Calculated properties

compound, case, method, remark, result
amorphous InGaZnO4, "Ga atom (bonded to 4 O; 3.80 Å from the defect) at an O vacancy (charge 0; the missing O was bonded to 3 In and 1 Ga; nearest metals In at 1.5 Å, In at 2.1 Å, Ga at 2.5 Å, In at 2.8 Å and Ga at 3.5 Å)", r²SCAN, such values missed their lab check; a learned potential made the glass, ⁷¹Ga quadrupolar coupling constant C_Q 10.3 MHz; asymmetry η_Q of the quadrupole coupling tensor 0.53
"amorphous mixed oxide of indium, gallium and zinc in the atomic proportions 1:3:2", "Ga atom (with a share of the trapped electrons; neighbours O at 1.85, 1.89 and 1.97 Å; nearest metal In at 2.64 Å; 1.71 Å from the defect) at an O vacancy (charge 0; the missing O was bonded to 3 In and 1 Ga; nearest metals Ga at 1.7 Å, In at 2.2 Å, In at 2.5 Å, In at 2.6 Å and Zn at 3.1 Å)", LAK on r2SCAN geometries, "such values missed their lab check; a learned potential made the glass; the sign means little, as η is near 1", ⁷¹Ga quadrupolar coupling constant C_Q -25.3 MHz; asymmetry η_Q of the quadrupole coupling tensor 0.95
amorphous Ga2O3, "Ga atom (bonded to 5 O at 1.87 to 2.16 Å), defect-free, melt-quenched sample 1", r²SCAN, "such values missed their lab check; a learned potential made the glass; the sign means little, as η is near 1", ⁷¹Ga quadrupolar coupling constant C_Q 17.4 MHz; asymmetry η_Q of the quadrupole coupling tensor 0.95
"amorphous mixed oxide of indium, gallium and zinc in the atomic proportions 2:1:2", "Ga atom (bonded to 4 O; 3.80 Å from the defect) at interstitial H (charge -1; as H on metal; nearest metals Zn at 1.6 Å, Zn at 1.7 Å, Ga at 2.8 Å, Zn at 3.3 Å and Ga at 3.3 Å)", r²SCAN, such values missed their lab check; a learned potential made the glass; usually not the lowest form at this charge, ⁷¹Ga quadrupolar coupling constant C_Q -22.4 MHz; asymmetry η_Q of the quadrupole coupling tensor 0.10
"amorphous mixed oxide of indium, gallium and zinc in the atomic proportions 3:1:2", "Ga atom (neighbours O at 1.84, 1.85 and 1.89 Å; H at 1.55 Å; nearest metal Ga at 3.00 Å; 1.55 Å from the defect) at an O vacancy holding one H (charge -1; as H on metal; the missing O was bonded to 2 In and 1 Ga; nearest metals Ga at 1.8 Å, In at 2.2 Å, In at 2.4 Å, Ga at 3.4 Å and Zn at 3.5 Å)", HSE06 on r2SCAN geometries, "such values missed their lab check; a learned potential made the glass; it may ionize in a larger cell; metals trap two of the electrons, and in HSE06 such forms are almost never as stable as charge +1", ⁷¹Ga quadrupolar coupling constant C_Q -23.6 MHz; asymmetry η_Q of the quadrupole coupling tensor 0.24
"amorphous mixed oxide of indium, gallium and zinc in the atomic proportions 1:1:2", "Ga atom (bonded to 4 O at 1.82 to 1.90 Å), defect-free, melt-quenched sample 4", LAK on r2SCAN geometries, such values missed their lab check; a learned potential made the glass, ⁷¹Ga quadrupolar coupling constant C_Q 20.6 MHz
"amorphous mixed oxide of indium, gallium and zinc in the atomic proportions 1:1:4", "Ga atom (bonded to 4 O; 3.18 Å from the defect) at an O vacancy holding two H (charge 0; as two H on metals; the missing O was bonded to 1 In and 3 Zn; nearest metals Zn at 1.9 Å, Zn at 2.1 Å, Zn at 2.3 Å, In at 2.6 Å and Zn at 3.1 Å)", LAK on r2SCAN geometries, such values missed their lab check; a learned potential made the glass, ⁷¹Ga quadrupolar coupling constant C_Q 11.4 MHz
amorphous In-Ga-Zn oxide (In:Ga:Zn = 2:2:1), "Ga atom (bonded to 4 O; 3.63 Å from the defect) at interstitial H (charge +1; as a hydroxyl; nearest metals Zn at 2.4 Å, In at 2.6 Å, In at 2.7 Å, Zn at 2.8 Å and Ga at 2.9 Å)", LAK on r2SCAN geometries, such values missed their lab check; a learned potential made the glass, ⁷¹Ga quadrupolar coupling constant C_Q -14.0 MHz